First-principles data

crystal  symmetry  case  functional  remark  result
an extra Ni atom in amorphous silicon oxycarbide with 9% C and no H  -  charge 0, mean over cells' lowest sites  r²SCAN+rVV10 on r²SCAN geometries  not checked against measurements; the glass is a bond-switching model  incorporation energy with respect to bulk Ni 2.00 eV; solution energy relative to a free Ni atom -2.85 eV
titanium disilicide  Fddd, no. 70  Ir replacing Si, Δμi ≤ 0 and vacancy E_f ≥ 0 as the only bounds on the rich limits, no limits from other compounds  r²SCAN  not checked against measurements  dissolution energy of Ir from bulk Ir (Ti-rich) 0.09 eV; dissolution energy of Ir from bulk Ir (Si-rich) 0.88 eV
interstitial Ti in amorphous Si4O5N2  -  defect charge +2, EF at mid-gap, mean over cells (lowest-energy site in each)  DD-PBE0 on r²SCAN geometries  not checked against measurements; a learned potential made the glass; charge or spin leaves the guest in some cells; an electronic state is unsure  solution energy relative to a free Ti atom -3.30 eV
LaAlO3 in the amorphous state  -  one H2O molecule, guest in the most stable position of one cell, its centre 2.28 Å from the nearest atom of the empty glass, nearest guest–host pair H–O at 1.51 Å  r²SCAN+rVV10  not checked against measurements; a learned potential made the glass; for the intact gas, which may also react with the glass; a structure isn't fully relaxed  binding energy of the dissolved species in the host (free gas as zero, negative if bound) -1.20 eV; solution-energy zero-point correction ΔE_ZPE 0.09 eV